Q: What does transition-state theory on HSE06-D3(BJ)//r2SCAN+rVV10 give for the reaction Ru(PhEt)(Et-chd) → Ru(PhEt)* + Et-chd (Ru(PhEt)(Et-chd) = (1-ethyl-1,4-cyclohexadiene)(ethylbenzene)ruthenium) on amorphous SiO2 functionalized with 4.1 Si-CH3 groups per square nanometer (1.45 nm² cell, gas at 10 Pa) (remark: r2SCAN+rVV10 missed its lab check on sticking probabilities; a lower path may exist; an upper limit; from a constrained structure, not a true saddle; may include the release of crowding strain; one patch of a glass that a learned potential made; the slab may have a lower form; with estimated vibrations)?
A: The Arrhenius activation energy for reaction from the adsorbed state (250 °C) is 2.80 eV, the log k (base 10, k in s⁻¹) for the surface reaction from the adsorbed state at 250 °C is -16.5 and the log10 of the fraction of impinging molecules that react at 250 °C is -27.8.

Q: What does r2SCAN+rVV10 give for the reaction Ru(EtCp)2 → Ru(EtCp)* + EtCp* (Ru(EtCp)2 = bis(ethylcyclopentadienyl)ruthenium) on a-Al2O3 surface covered with fluorine at 7.2 atoms/nm² (1.11 nm² cell) (remark: not checked against measurements; one patch of a glass that a learned potential made; the slab has a lower form)?
A: The reaction energy to the adsorbed products, relative to the separated reactants is 1.83 eV.

Q: What does rev-vdW-DF2//r2SCAN+rVV10 give for H2 adsorbed on a full inhibitor layer of isopropanol (bound by iPrOH → C3H7O* + ½ H2; 3.8 per nm²) on bare Ru(0001) (1.57 nm² cell) (remark: r2SCAN+rVV10 missed its lab check on layers' densities and losses; the adsorbed molecule has a nearly broken bond)?
A: The molecular adsorption energy (negative if bound) is -0.27 eV.

Task: estimate the optB88-vdW//r2SCAN+rVV10 result for the reaction Si(OH)(OtBu)3 → Si(OtBu)3* + OH* (Si(OH)(OtBu)3 = tris(tert-butoxy)(hydroxy)silane) at a full inhibitor layer of aniline (bound by aniline → C6H6N* + ½ H2; 2.6 per nm²) on clean Mo(110) (1.54 nm² cell) (remark: not checked against measurements; a product has no bond to the surface, and might desorb; other bonds change too; the inhibitors move aside, over an unknown barrier).
Answer: reaction energy to the adsorbed products, relative to the separated reactants 0.47 eV

Task: estimate the transition-state theory on HSE06-D3(BJ)//r2SCAN+rVV10 result for the reaction Hf(NMe2)4 → HfC8H24N4(H)* (in which the surface's O-H bond parts, with what it took from the surface in brackets; Hf(NMe2)4 = tetrakis(dimethylamido)hafnium) at a full inhibitor layer of FC6H4NH2 (bound by FC6H4NH2 + OH* → C6H5NF* + H2O; 3.3 per nm²) on amorphous HfO2 with 6.7 OH/nm² (1.19 nm² cell, gas at 10 Pa) (remark: not checked against measurements; one patch of a glass that a learned potential made; the product can fall back, so it assumes a further step that takes 1 s; with estimated vibrations).
Answer: log10 of net reaction events per site per second at 150 °C, disregarding competing reactions -14.5, log10 of net reaction events per site per second at 250 °C, disregarding competing reactions -15.7 and log10 of net reaction events per site per second at 350 °C, disregarding competing reactions -16.5

Task: estimate the optB88-vdW//r2SCAN+rVV10 result for the reaction MoH2(C5H5)* + H2 → MoH3(C5H5)* + H* (with that H on an atom that held the fragment) on amorphous Si3N4 with 4.3 NH2 and 4.3 NH per nm², carrying the product of N-H* + MoCp2H2 → N-MoH2(C5H5)* + CpH (1.16 nm² cell) (remark: not checked against measurements; includes a rearrangement of the surface; its edge-sharing tetrahedra may be unusually reactive; one patch of a glass that a learned potential made; the slab has a lower form).
Answer: activation energy from the adsorbed state 0.82 eV

Task: estimate the transition-state theory on HSE06-D3(BJ)//r2SCAN+rVV10 result for H2 adsorbed on amorphous Ta2O5 with 4.7 OH per nm², functionalized through O-H* + Ru(cymene)(chd) → O-Ru(cymene)(chd·H)*, chd = cyclohexadiene (1.27 nm² cell, gas at 10 Pa) (remark: not checked against measurements; one patch of a glass that a learned potential made; the slab has a lower form).
Answer: log10 of the equilibrium site occupancy (fraction of sites) by the intact molecule at 250 °C, neglecting reactions -7.7

Task: estimate the transition-state theory on rev-vdW-DF2//r2SCAN+rVV10 result for the reaction Ru(EtCp)2 → C14H17Ru* + H* (by C-H scission; Ru(EtCp)2 = bis(ethylcyclopentadienyl)ruthenium) at a full inhibitor layer of bis(dimethylamino)dimethylsilane (bound by SiMe2(NMe2)2 + H* → SiC4H12N* + C2H7N; 1.9 per nm²), less one molecule per cell, on disordered RuO2 layer on Ru(0001), with 3.8 OH per nm² (a model of ruthenium's native oxide) (1.57 nm² cell, gas at 10 Pa) (remark: not checked against measurements; an unconfirmed saddle; its electronic state is in doubt; one patch of a glass that a learned potential made; the product can fall back, so it assumes a further step that takes 1 s; with estimated vibrations).
Answer: log10 of net reaction events per site per second at 150 °C, disregarding competing reactions -19.1, log10 of net reaction events per site per second at 250 °C, disregarding competing reactions -18.2 and log10 of net reaction events per site per second at 350 °C, disregarding competing reactions -17.6

Q: What does transition-state theory on r2SCAN+rVV10 give for the reaction Si-H* + Ge2H6 → Si-GeH3* + GeH4 on hydrogen-terminated silicon (110) surface with one H atom on each topmost Si (1.25 nm² cell, gas at 10 Pa) (remark: this method missed its lab check on sticking probabilities; a lower path may exist; with estimated vibrations)?
A: The Arrhenius activation energy for reaction from the adsorbed state (250 °C) is 2.40 eV, the log10 of the prefactor of the reaction from the adsorbed state in s⁻¹ at 250 °C is 12.1, the log k (base 10, k in s⁻¹) for the surface reaction from the adsorbed state at 250 °C is -11.0 and the log10 of the fraction of impinging molecules that react at 250 °C is -25.1.

Q: What does r2SCAN+rVV10 give for tricarbonyl(trimethylenemethane)ruthenium adsorbed on a full inhibitor layer of butanethiol (bound by BuSH + OH* → C4H9S* + H2O; 4.1 per nm²) on a-MoO3 with 4.1 OH/nm² (Mo native oxide model) (1.46 nm² cell) (remark: not checked against measurements; one patch of a glass that a learned potential made)?
A: The molecular adsorption energy (negative if bound) is -0.75 eV.

Q: What does transition-state theory on optB88-vdW//r2SCAN+rVV10 give for the reaction [C8H18O3P]* + Ru(tmm)(CO)3 → [C8H18O3P]Ru(tmm)(CO)2* + CO (Ru(tmm)(CO)3 = tricarbonyl(trimethylenemethane)ruthenium) at a full inhibitor layer of octylphosphonic acid (bound by OctPO3H2 → PC8H18O3* + ½ H2; 5.0 per nm²), less one molecule per cell, on clean TiN (100) facet (1.78 nm² cell, gas at 10 Pa) (remark: not checked against measurements; from a constrained structure, not a true saddle; its electronic state is in doubt; with estimated vibrations)?
A: The log k (base 10, k in s⁻¹) for the surface reaction from the adsorbed state at 250 °C is -26.0.

Task: estimate the transition-state theory on r2SCAN+rVV10 result for the reaction AlHMe2 → AlMe2* + H* (AlHMe2 = hydridodimethylaluminium) at a full inhibitor layer of aniline (bound by aniline → C6H6N* + ½ H2; 5.4 per nm²) on bare Cu(111) (1.48 nm² cell, gas at 10 Pa) (remark: not checked against measurements; a lower path may exist; an inhibitor lifts off the surface, over an unknown barrier; assumes that the H is carried off; from a constrained structure, not a true saddle; includes a rearrangement of the surface; other bonds change too; the inhibitors move aside, over an unknown barrier; the top may be a constrained point on the way into the layer; with estimated vibrations).
Answer: log10 of net reaction events per site per second at 150 °C, disregarding competing reactions -2.9, log10 of net reaction events per site per second at 250 °C, disregarding competing reactions -2.1 and log10 of net reaction events per site per second at 350 °C, disregarding competing reactions -1.5

Q: What does RPBE//r2SCAN+rVV10 give for MoF6 adsorbed on clean Ta(110) (1.23 nm² cell) (remark: not checked against measurements; the adsorbed molecule has a nearly broken bond)?
A: The molecular adsorption energy (negative if bound) is -2.21 eV.

Task: estimate the transition-state theory on r2SCAN+rVV10 result for the reaction O-H* + RuO4 → O-RuO3(OH)* on amorphous InGaZnO4 with 6.9 OH per nm² (1.16 nm² cell, gas at 10 Pa) (remark: this method missed its lab check on sticking probabilities; one patch of a glass that a learned potential made; the product can fall back, so it assumes a further step that takes 1 s; the slab has a lower form; with estimated vibrations).
Answer: log10 of net reaction events per site per second at 150 °C, disregarding competing reactions -11.8, log10 of net reaction events per site per second at 250 °C, disregarding competing reactions -12.0, log10 of net reaction events per site per second at 350 °C, disregarding competing reactions -12.1 and log10 of net reaction events per site per second at 450 °C, disregarding competing reactions -12.2

Q: What does transition-state theory on rev-vdW-DF2//r2SCAN+rVV10 give for H2 adsorbed on amorphous WO3 with 4.1 OH per nm² (a model of tungsten's native oxide), carrying the product of O-H* + Ru(dmbd)(CO)3 → O-Ru(CO)3(dmbd·H)* (1.46 nm² cell, gas at 10 Pa) (remark: not checked against measurements; one patch of a glass that a learned potential made)?
A: The log10 of the equilibrium site occupancy (fraction of sites) by the intact molecule at 250 °C, neglecting reactions is -7.7.

Q: What does rev-vdW-DF2//r2SCAN+rVV10 give for butanethiol adsorbed on uncovered cubic TaN(100) in a distorted form (1.54 nm² cell) (remark: not checked against measurements; a structure isn't fully relaxed; its electronic state is in doubt; the ideal slab's distortion is peculiar to this cell)?
A: The molecular adsorption energy (negative if bound) is -1.22 eV.